First-principles data

At the LAK on r²SCAN geometries level, an O atom (neighbours Ga at 1.84 Å (which has 4 O), Zn at 1.94 Å (4 O), In at 2.09 Å (5 O); 2.54 Å from the defect) at interstitial H (charge 0; as H on metal; nearest metals Zn at 1.8 Å, Ga at 2.7 Å, Zn at 2.8 Å, Ga at 3.1 Å and Ga at 3.2 Å) in amorphous InGaZnO₄ cooled from the melt at 3 K/ps (remark: a learned potential made the glass; this form is never the stable one in HSE06) shows an A_iso(¹⁷O) of -42.3 MHz, a ¹⁷O hyperfine tensor eigenvalue closest to zero of -33.7 MHz, a principal value of A(¹⁷O) with the second-largest magnitude of -33.9 MHz and an oxygen-17 principal hyperfine parameter A of largest magnitude of -59.5 MHz.